Formula & Symmetry & Case & Theory & Remark & Result & measured \\
\hline
B$_{6}$O$_{13}$Zn$_{4}$(321) surface & I$\bar{4}$3m, no. 217 & - & DFT-r2SCAN & may be polar & γ$_{surf}$ 1.48 J m-2 & - \\
TaVN & P4/nmm & - & DFT-r2SCAN & - & minimum plasma frequency over all directions 2.63 eV; largest principal plasma frequency 6.02 eV; plasma frequency along the a axis 6.02 eV; plasma frequency for light polarized along b 6.02 eV; ω$_{p}$,c 2.63 eV; square root of the Fermi-surface average of v_F² 5.45 10⁵ m/s & - \\
Cr$_{11}$Cs$_{2}$Rb$_{8}$Te$_{16}$ & Cm, no. 8 & - & DFT-HSE06 & - & calculated E$_{gap}$ 1.67 eV & - \\
TaN & P-62m & spin-orbit: if heavy & the Boltzmann equation for a metal (on r²SCAN's electron-phonon coupling, with PBEsol's spin-orbit correction) & - & ρ$_{ph}$(300 K) 12.14 micro-ohm cm; electrical resistivity due to phonon scattering at 300 K in the direction of highest conductivity (r²SCAN plus any spin-orbit coupling correction) 12.05 micro-ohm cm; resistivity anisotropy ρ$_{max}$/ρ$_{min}$ (r2SCAN, with any spin-orbit correction) 1.03; r2SCAN electron mean free path at 300 K, including any spin-orbit correction 32.1 nm; τ$_{Drude}$ (300 K, r2SCAN, SOC-corrected where applicable) 39.4 fs; r2SCAN square-wire resistivity ρ (w = 8 nm, T = 300 K, any SOC correction included) 31.3 micro-ohm cm & resistivity 128 μΩ cm (ε) \\
InO$_{4}$W & Pnma, no. 62 & - & DFT-r2SCAN & - & B$_{0}$ 22 GPa & - \\
Mn5Fe3Si16 & Cm & - & r²SCAN+DMFT at 600 K with a fixed double counting & - & ∫σ$_{DMFT}$(ω)dω/∫σ$_{band}$(ω)dω for ħω below 0.5 eV 63 %; α(5000 nm) from DMFT 12.9 per μm; reflectance at a wavelength of 5000 nm from dynamical mean-field theory 68 % & - \\
VF2 & P-3m1 & - & r²SCAN+U+rVV10 & - & net spin moment 0.00 μB/atom & - \\
CuAlTeSe & Cc & - & DD-r²SCANH with spin-orbit coupling & - & calculated E$_{gap}$ 2.30 eV & - \\
Ni9In6Ga2Sn & P6/mmm & - & phonons alone in r²SCAN, at 300 K & - & mean free path of conduction electrons at 300 K with the r2SCAN meta-GGA 17.6 nm & - \\
ordered Cd$_{0.5}$Zn$_{0.5}$O & Pmc2$_{1}$, no. 26 & temperature: 300 & DFT-r2SCAN & - & c-axis phonon thermal conductivity κ$_{ph}$ at T = 300 K (Boltzmann transport equation, r²SCAN meta-GGA) 11.63 W/mK; lattice thermal conductivity enhancement on isotopic purification at 300 K (r2SCAN) 4.7 % & - \\
ordered Mg$_{0.875}$Cd$_{0.0625}$Zn$_{0.0625}$O & P4/mmm, no. 123 & - & DFT-r2SCAN & - & lattice thermal conductivity along the most conductive direction at 300 K (BTE, r2SCAN) 15.94 W/mK & - \\
BaF$_{5}$Pd & C2/c, no. 15 & - & HSE06 with independent particles & - & V$_{d}$ (HSE06 bands) 3.7; ion-clamped IPA dielectric constant computed on HSE06 bands 3.34; α at 193 nm based on the HSE06 electronic structure 34.39 per μm & - \\